DFT-r2SCAN run on amorphous indium-gallium oxide (1:5 In:Ga), O atom (bonded to 3 Ga; 3.87 Å from the defect) at interstitial H (charge +1; as a hydroxyl; nearest metals Ga at 2.5 Å, Ga at 2.6 Å, In at 2.7 Å, Ga at 3.2 Å and Ga at 3.4 Å) (remark: such values missed their lab check; a learned potential made the glass; includes a lasting rearrangement of the glass) finished: ¹⁷O C_Q = 6.41 MHz, EFG asymmetry parameter η = 0.12
DFT-r2SCAN run on RuTi (#221), Ca on the Ru site (Ca_Ru), chemical-potential range limited by precipitation of the pure elements or by vacancies forming spontaneously, without other compounds as competing phases (remark: not checked against measurements; may not be converged with the cell's size) finished: dissolution energy of Ca from bulk Ca (Ru-rich) = 4.98 eV, dissolution energy of Ca from bulk Ca (Ti-rich) = 3.28 eV
harmonic transition-state theory on optB88-vdW//rev-vdW-DF2 run on reaction Ti(N(CH3)2)2Cl2* → Ti(CH3NCH2)(N(CH3)2)Cl2* + H* on Al-terminated γ-TiAl(110) precovered with 7.3 Cl per nm², lateral cell area: 1.37 nm² (remark: the same calculation in rev-vdW-DF2 missed its lab check on clean surfaces' barriers; the surface itself rearranges; the layer rearranges into a lower form than its reference; the layer has a lower arrangement that the search missed; the barrier may be too high, as the path starts above the reactants' lowest state; counts from the reactant's rearranged layer; the top may be too high, as its layer is in a higher form than the reactant's; the search may have missed a lower arrangement of the layer; may include a further rebuilding of the surface; the layer is metastable; the barrier may be too low, as DFT didn't follow the whole path; may be too fast, as any rise to the separated fragments isn't counted) finished: decadic logarithm of the forward rate coefficient in s⁻¹ at 200 °C = -1.5, decadic logarithm of the forward rate coefficient in s⁻¹ at 300 °C = 0.3, decadic logarithm of the forward rate coefficient in s⁻¹ at 400 °C = 1.6
RPBE//rev-vdW-DF2 run on reaction Al(CH3CH(CH2)CH3)I2* → AlI2* + CH3CH(CH2)CH3* on Al/Cu-terminated η2-CuAl(001) (axes b < c < a) (remark: this method puts whole depositions too far uphill) finished: ΔE of reaction with adsorbates at infinite separation = 0.18 eV
DFT-HSE06 run on monoclinic zirconium oxide (#14), C on the O site complexed with Sr on the Zr site (C_O–Sr_Zr), charge -1, spin 1/2, on the O site with 3 Zr at a mean 2.09 Å, about C1 symmetry, nucleus: Zr with 6 O at 2.04 to 2.32 Å and 1 C at 2.27 Å, 2.27 Å from the atom with the most spin (remark: the sign means little, as η is near 1) finished: ⁹¹Zr nuclear quadrupole coupling constant (NQCC) = 30.1 MHz, EFG asymmetry parameter η = 0.90
HISS run on O interstitial defect in the vicinity of the monoclinic HfO2(001)/a-SiO2 interface, 2.1 Å into the monoclinic HfO2 from interface 1, bonded to 1 O at charge +2, bonded to 1 Hf + 2 Si at charge -2, Fermi level at the VBM of monoclinic HfO2, against O2 molecules (remark: one site in one model; includes a wider rearrangement of the stack; the defect moves or rebonds away from this site; not converged with the cell's size; not checked against measurements) finished: formation energy for a defect charge of 0 = 0.68 eV, formation energy for a defect charge of -2 = 6.39 eV
LAK on r2SCAN+rVV10 geometries run on 2H-MoSe2 (P63/mmc) with Sb on 6.25% of the Se sites (2.0×10²¹ cm⁻³), bulk layered crystal, periodic array of neutral dopants, at the undoped r2SCAN+rVV10 lattice, no spin-orbit coupling (remark: not checked against measurements) finished: valence band maximum minus Fermi energy for the pristine crystal with an equal number of holes in the rigid-band picture = 0.464 eV, N(E_F) of the undoped host with rigid bands at the same hole concentration = 1.3e+22 per eV per cm³
rev-vdW-DF2//r2SCAN+rVV10 run on initially bare anatase TiO2(001), after replacing 5.5 O per nm² by S, 1.28 nm² cell (remark: the starting surface has a lower form) finished: vacuum potential energy step change from the unmodified surface, relative to the deep-slab potential = 1.19 eV
DFT-HSE06 run on wurtzite GaN (P63mc), Be on Ga's site next to Zn on Ga's site, in its lowest form at each charge (remark: not checked against measurements) finished: change in defect formation energy at -1.5% volumetric strain under hydrostatic deformation, charge state -1, Fermi level at the VBM = -85 meV, change in defect formation energy at +1.5% volumetric strain under hydrostatic deformation, charge state -1, Fermi level at the VBM = 72 meV, change in defect formation energy at -2% biaxial strain in the (001) plane for charge state -1, with the Fermi level at the VBM = -309 meV, change in defect formation energy at +2% biaxial strain in the (001) plane for charge state -1, with the Fermi level at the VBM = 48 meV, strain-induced shift in formation energy for the lowest-energy defect orientation, uniaxial stress along [100], -1% strain, q = -1, E_F = E_VBM = -96 meV, strain-induced shift in formation energy for the lowest-energy defect orientation, uniaxial stress along [100], +1% strain, q = -1, E_F = E_VBM = -15 meV
LAK on r2SCAN geometries run on low-density non-crystalline InGaZnO4 (mass density 4.75 g/cm³), In atom (neighbours O at 2.05, 2.11, 2.19, 2.23 and 2.34 Å; H at 2.13 Å; nearest metal Zn at 3.01 Å; 2.13 Å from the defect) at an O vacancy holding one H (charge 0; as H on metal; the missing O was bonded to 2 In and 1 Zn; nearest metals In at 2.1 Å, Zn at 2.2 Å, In at 2.4 Å, Ga at 3.1 Å and Ga at 3.8 Å) (remark: not checked against measurements; a learned potential made the glass; it may ionize in a larger cell; the isotropic part lacks core polarization; this form is never the stable one in HSE06) finished: isotropic ¹¹⁵In HFCC = 135 MHz, ¹¹⁵In A-tensor principal value (smallest by absolute value) = 127 MHz, A_mid(¹¹⁵In) (hyperfine principal value of intermediate magnitude) = 127 MHz, largest-magnitude principal value of the ¹¹⁵In hyperfine tensor = 151 MHz
DFT-r2SCAN run on C (carbon) (#227), Ni on a lattice site (Ni_C), charge state +2 (remark: such values missed their lab check; one k-point can split like atoms by about 0.3 eV) finished: C 1s BE(defective) − BE(pristine), initial state only, 3-atom mean for the lower-valued of 2 kinds of site at 1.8 Å from the defect centre = 1.82 eV, C 1s BE(defective) − BE(pristine), initial state only, single atom, higher-valued of 2 kinds of site at 1.8 Å from the defect centre = 1.88 eV, initial-state E_B(defective) − E_B(pristine) for C 1s, averaged over 9 atoms 2.5 Å from the defect center = 1.70 eV, initial-state E_B(defective) − E_B(pristine) for C 1s, averaged over 2 atoms 2.6 Å from the defect center = 1.68 eV
rev-vdW-DF2 run on the reaction SiH4* → SiH3* + H* on Ru/Si-terminated CsCl-type RuSi(110) precovered with 3.1 PF3 per nm², 0.97 nm² cell (remark: this method missed its lab check on clean surfaces' barriers) finished: energy barrier for the surface reaction from the adsorbed initial state = 0.29 eV, reverse reaction barrier with respect to separately adsorbed products = 0.46 eV, transition-state energy referenced to the vapor-phase reactant = -0.97 eV, difference in gas-referenced transition-state energy between the covered and clean surfaces (covered − clean) = 0.24 eV